Calculated properties

| compound | symmetry | method | result |
|---|---|---|---|
| Sr8CrRh3O16 | I-42m | r2SCAN meta-GGA | Bader volume averaged over Sr sites 16.1 Å3; Bader volume averaged over Cr sites 6.7 Å3; Bader volume averaged over Rh sites 10.4 Å3; Bader volume averaged over O sites 13.1 Å3 |
| orthorhombic SrCaPdGa | Amm2 | r2SCAN meta-GGA | Bader volume averaged over Sr sites 22.2 Å3; Bader volume averaged over Ca sites 17.1 Å3; Bader volume averaged over Pd sites 37.1 Å3; Bader volume averaged over Ga sites 34.3 Å3 |
| trigonal LaGaTeO6 | P-31c | r2SCAN meta-GGA | Bader volume averaged over La sites 19.3 Å3; Bader volume averaged over Ga sites 7.0 Å3; Bader volume averaged over Te sites 8.4 Å3; Bader volume averaged over O sites 14.3 Å3 |
| triclinic CsHS2O7 | P-1 | r2SCAN meta-GGA | Bader volume averaged over Cs sites 36.8 Å3; Bader volume averaged over H sites 1.3 Å3; Bader volume averaged over S sites 3.9 Å3; Bader volume averaged over O sites 17.4 Å3 |
| tetragonal Ni5GeTe2 | I4/mmm | r2SCAN+rVV10 | Bader volume averaged over Ni sites 11.3 Å3; Bader volume averaged over Ge sites 12.5 Å3; Bader volume averaged over Te sites 29.1 Å3 |
| rhombohedral Y2PbAt2 | R-3m | r2SCAN+rVV10 | Bader volume averaged over Y sites 17.6 Å3; Bader volume averaged over Pb sites 44.6 Å3; Bader volume averaged over At sites 52.3 Å3 |
| Cr3Sb(PO4)6 | P1 | r2SCAN+U | Bader volume averaged over Cr sites 6.5 Å3; Bader volume averaged over Sb sites 8.5 Å3; Bader volume averaged over P sites 2.7 Å3; Bader volume averaged over O sites 15.2 Å3 |
| cubic BaRh4Bi12 | Im-3 | r2SCAN+rVV10 | Bader volume averaged over Ba sites 27.1 Å3; Bader volume averaged over Rh sites 20.7 Å3; Bader volume averaged over Bi sites 29.5 Å3 |
| tetragonal Sr4CdF10 | I4/m | r2SCAN meta-GGA | Bader volume averaged over Sr sites 16.2 Å3; Bader volume averaged over Cd sites 14.4 Å3; Bader volume averaged over F sites 15.1 Å3 |
| monoclinic Zr4InAl | C2/m | r2SCAN meta-GGA | Bader volume averaged over Zr sites 20.1 Å3; Bader volume averaged over In sites 26.3 Å3; Bader volume averaged over Al sites 22.9 Å3 |
| Cu6Zn3Ge | P21/m | r2SCAN meta-GGA | Bader volume averaged over Cu sites 12.2 Å3; Bader volume averaged over Zn sites 12.2 Å3; Bader volume averaged over Ge sites 15.0 Å3 |
| orthorhombic La2Cu3In5 | Ibam | r2SCAN meta-GGA | Bader volume averaged over La sites 24.5 Å3; Bader volume averaged over Cu sites 18.6 Å3; Bader volume averaged over In sites 24.5 Å3 |
| BaPbO3 | Imma | r2SCAN meta-GGA | Bader volume averaged over Ba sites 23.2 Å3; Bader volume averaged over Pb sites 13.4 Å3; Bader volume averaged over O sites 14.1 Å3 |
| orthorhombic Y2Ag3Au2 | Cmmm | r2SCAN meta-GGA | Bader volume averaged over Y sites 15.4 Å3; Bader volume averaged over Ag sites 22.5 Å3; Bader volume averaged over Au sites 25.7 Å3 |
| Li6Ce4F19 | I23 | r2SCAN+U | Bader volume averaged over Li sites 2.9 Å3; Bader volume averaged over Ce sites 15.5 Å3; Bader volume averaged over F sites 12.7 Å3 |
| tetragonal LaCuAl6 | P4/mmm | r2SCAN meta-GGA | Bader volume averaged over La sites 23.4 Å3; Bader volume averaged over Cu sites 24.6 Å3; Bader volume averaged over Al sites 17.0 Å3 |
| monoclinic Rb4SnSiS6 | Cm | r2SCAN+rVV10 | Bader volume averaged over Rb sites 29.1 Å3; Bader volume averaged over Sn sites 18.9 Å3; Bader volume averaged over Si sites 6.1 Å3; Bader volume averaged over S sites 37.8 Å3 |
| orthorhombic ScCrO2Br2 | Pmm2 | r2SCAN+U+rVV10 | Bader volume averaged over Sc sites 8.9 Å3; Bader volume averaged over Cr sites 8.9 Å3; Bader volume averaged over O sites 13.1 Å3; Bader volume averaged over Br sites 34.2 Å3 |
| CaLa2Ru | R-3m | r2SCAN meta-GGA | Bader volume averaged over Ca sites 46.3 Å3; Bader volume averaged over La sites 33.9 Å3; Bader volume averaged over Ru sites 30.2 Å3 |
| tetragonal La2Ni4GeP3 | P4mm | r2SCAN meta-GGA | Bader volume averaged over La sites 19.8 Å3; Bader volume averaged over Ni sites 12.3 Å3; Bader volume averaged over Ge sites 17.4 Å3; Bader volume averaged over P sites 17.7 Å3 |
| TlAgF4 | Cmmm | r2SCAN meta-GGA | Bader volume averaged over Tl sites 16.3 Å3; Bader volume averaged over Ag sites 19.4 Å3; Bader volume averaged over F sites 16.1 Å3 |
| tetragonal Tl2BaSnSe4 | I-42m | r2SCAN+rVV10 | Bader volume averaged over Tl sites 29.2 Å3; Bader volume averaged over Ba sites 27.2 Å3; Bader volume averaged over Sn sites 20.2 Å3; Bader volume averaged over Se sites 33.7 Å3 |
| tetragonal Ti3Tc2Ag | P4/mmm | r2SCAN meta-GGA | Bader volume averaged over Ti sites 10.2 Å3; Bader volume averaged over Tc sites 20.7 Å3; Bader volume averaged over Ag sites 21.9 Å3 |
| MgPt9Ga2 | P4/mmm | r2SCAN meta-GGA | Bader volume averaged over Mg sites 4.9 Å3; Bader volume averaged over Pt sites 17.2 Å3; Bader volume averaged over Ga sites 10.2 Å3 |
| orthorhombic Sr3GeTe4 | Pmn2_1 | r2SCAN+rVV10 | Bader volume averaged over Sr sites 20.5 Å3; Bader volume averaged over Ge sites 24.7 Å3; Bader volume averaged over Te sites 49.8 Å3 |
| orthorhombic Ca2Cu3O5 | Immm | r2SCAN+U | Bader volume averaged over Ca sites 11.2 Å3; Bader volume averaged over Cu sites 10.1 Å3; Bader volume averaged over O sites 12.0 Å3 |
| RbTcCl6 | R-3m | r2SCAN+rVV10 | Bader volume averaged over Rb sites 26.2 Å3; Bader volume averaged over Tc sites 11.7 Å3; Bader volume averaged over Cl sites 28.5 Å3 |
| LaNi2Al2 | Fddd | r2SCAN meta-GGA | Bader volume averaged over La sites 22.0 Å3; Bader volume averaged over Ni sites 22.3 Å3; Bader volume averaged over Al sites 11.7 Å3 |
| hexagonal V3S4 (trivanadium tetrasulfide) | P6_3/m | r2SCAN meta-GGA | Bader volume averaged over V sites 9.6 Å3; Bader volume averaged over S sites 23.2 Å3 |
| trigonal NaSrInBr6 | P-31c | r2SCAN+rVV10 | Bader volume averaged over Na sites 10.1 Å3; Bader volume averaged over Sr sites 19.5 Å3; Bader volume averaged over In sites 15.2 Å3; Bader volume averaged over Br sites 40.4 Å3 |
| Sc3SnN | Pm-3m | r2SCAN meta-GGA | Bader volume averaged over Sc sites 11.7 Å3; Bader volume averaged over Sn sites 38.1 Å3; Bader volume averaged over N sites 14.7 Å3 |
| orthorhombic La5RuAg2 | Pbam | r2SCAN meta-GGA | Bader volume averaged over La sites 27.3 Å3; Bader volume averaged over Ru sites 33.2 Å3; Bader volume averaged over Ag sites 34.6 Å3 |